First-principles data

Formula & Case & Functional & Remark & Result \\
\hline
Hf-N cleavage by aqueous HF2⁻ etchant on surface-oxidized Hf nitride (surface cluster model Hf(OH)3-NHHf(OH)3) & explicit solvation by 3 further H2O, 1 mol dm⁻³ etchant, mechanism in which the metal first coordinates the new ligand & ωB97M-V/SMD//B3LYP-D4 & this method missed its lab check; rough, as its top isn't a saddle; the metal has fewer neighbors than in many solids, so may react far more easily than its film; the metal may hold too few waters; ωB97M-V's barriers on metals are below measured ones; forms with a further bridge, which can be much lower, were left out & gas-phase electronic part of the Gibbs energy barrier at 25 °C 54.9 kJ/mol; continuum solvation part of the Gibbs energy barrier at 25 °C 16.0 kJ/mol; zero-point part of the Gibbs energy barrier at 25 °C -4.0 kJ/mol; thermal enthalpy part of the Gibbs energy barrier at 25 °C 0.0 kJ/mol; entropic (-TΔS) part of the Gibbs energy barrier at 25 °C -1.6 kJ/mol \\
cleavage of the In–P bond by HF in water for the InCl2(H2O)-PH2 cluster model of InP & explicit solvation by 3 further H2O, 1 mol dm⁻³ etchant, mechanism in which the metal first coordinates the new ligand & ωB97M-V/SMD//B3LYP-D4 & this method missed its lab check; the metal has fewer neighbors than in many solids, so may react far more easily than its film; the metal may hold too few waters; ωB97M-V's barriers on metals are below measured ones & gas-phase electronic part of the Gibbs energy barrier at 25 °C 1.1 kJ/mol; continuum solvation part of the Gibbs energy barrier at 25 °C 3.4 kJ/mol; zero-point part of the Gibbs energy barrier at 25 °C 0.5 kJ/mol; thermal enthalpy part of the Gibbs energy barrier at 25 °C -1.4 kJ/mol \\
Si-N bond-breaking reaction in wet etching of silicon nitride by aqueous H3PO4 plus H3O⁺ (cluster model Si(NH2)3-NH2) & 3 additional explicit water molecules, 1 M preassociated etchant, associative pathway & ωB97M-V/SMD//B3LYP-D4 & this method missed its lab check; ωB97M-V's Si-N barriers are far below those from measured etch rates & gas-phase electronic part of the Gibbs energy barrier at 25 °C 67.4 kJ/mol; continuum solvation part of the Gibbs energy barrier at 25 °C 6.8 kJ/mol; zero-point part of the Gibbs energy barrier at 25 °C -11.2 kJ/mol; thermal enthalpy part of the Gibbs energy barrier at 25 °C 2.3 kJ/mol; entropic (-TΔS) part of the Gibbs energy barrier at 25 °C -6.4 kJ/mol \\
SiF3-C2H5 cluster (modelling a low-k film, as deposited or after a plasma) undergoing H3O⁺-assisted hydrolysis of its Si-C bond in water & associative attack at 1 molar etchant, with 3 more water molecules included explicitly & ωB97M-V/SMD//B3LYP-D4 & this method missed its lab check; probably too high, as the hydronium must stay beside the bond & gas-phase electronic part of the Gibbs energy barrier at 25 °C 198.2 kJ/mol; continuum solvation part of the Gibbs energy barrier at 25 °C -81.2 kJ/mol; zero-point part of the Gibbs energy barrier at 25 °C 4.2 kJ/mol; thermal enthalpy part of the Gibbs energy barrier at 25 °C -7.0 kJ/mol; entropic (-TΔS) part of the Gibbs energy barrier at 25 °C 68.0 kJ/mol \\
Si-N bond-breaking reaction in wet etching of silicon nitride by aqueous H3PO4 plus H3O⁺ (cluster model Si(OH)F2-NHSiH3) & 3 additional explicit water molecules, 1 M preassociated etchant, associative pathway & ωB97M-V/SMD//B3LYP-D4 & this method missed its lab check; ωB97M-V's Si-N barriers are far below those from measured etch rates & gas-phase electronic part of the Gibbs energy barrier at 25 °C 10.0 kJ/mol; continuum solvation part of the Gibbs energy barrier at 25 °C -37.1 kJ/mol; zero-point part of the Gibbs energy barrier at 25 °C 18.8 kJ/mol; thermal enthalpy part of the Gibbs energy barrier at 25 °C -3.3 kJ/mol; entropic (-TΔS) part of the Gibbs energy barrier at 25 °C 62.9 kJ/mol \\
aqueous cleavage of the Si-Ge bond of Si(OH)2-Ge on an edge of a ten-atom cage cut from silicon and capped with H, as on a (100) face, with Si elsewhere (a cluster model of SiGe) by HF2⁻ & associative attack at 1 molar etchant, with 3 more water molecules included explicitly & ωB97M-V/SMD//B3LYP-D4 & this method missed its lab check; ωB97M-V's barriers for Ge and SiGe are far above those from measured etch rates & gas-phase electronic part of the Gibbs energy barrier at 25 °C -133.0 kJ/mol; continuum solvation part of the Gibbs energy barrier at 25 °C 105.1 kJ/mol; zero-point part of the Gibbs energy barrier at 25 °C 11.1 kJ/mol; thermal enthalpy part of the Gibbs energy barrier at 25 °C -1.0 kJ/mol; entropic (-TΔS) part of the Gibbs energy barrier at 25 °C 56.9 kJ/mol \\
the aqueous cleavage of the Si-N bond of Si(NH2)2(OH)-NHSiH3 (a cluster model of silicon nitride) by water (helped by HF) & 3 further explicit waters, etchant at 1 mol/L, associative path & ωB97M-V/SMD//B3LYP-D4 & this method missed its lab check; probably overstates the barrier, as another protonated group would leave first; ωB97M-V's Si-N barriers are far below those from measured etch rates & gas-phase electronic part of the Gibbs energy barrier at 25 °C 55.5 kJ/mol; continuum solvation part of the Gibbs energy barrier at 25 °C 25.3 kJ/mol; zero-point part of the Gibbs energy barrier at 25 °C -12.4 kJ/mol; thermal enthalpy part of the Gibbs energy barrier at 25 °C -4.7 kJ/mol; entropic (-TΔS) part of the Gibbs energy barrier at 25 °C 12.0 kJ/mol \\
the aqueous cleavage of the Zr-O bond of Zr(OH)3-OZr(OH)3 (a cluster model of ZrO2) by HF & 6 further explicit waters, etchant at 1 mol/L, a path on which the metal first binds the new group & ωB97M-V/SMD//B3LYP-D4 & this method missed its lab check; the vibrations don't confirm a saddle; the metal has fewer neighbors than in many solids, so may react far more easily than its film; the metal may hold too few waters; ωB97M-V's barriers on metals are below measured ones; forms with a further bridge, which can be much lower, were left out & gas-phase electronic part of the Gibbs energy barrier at 25 °C 47.0 kJ/mol; continuum solvation part of the Gibbs energy barrier at 25 °C 1.3 kJ/mol; zero-point part of the Gibbs energy barrier at 25 °C -2.0 kJ/mol; thermal enthalpy part of the Gibbs energy barrier at 25 °C -1.4 kJ/mol; entropic (-TΔS) part of the Gibbs energy barrier at 25 °C 1.5 kJ/mol \\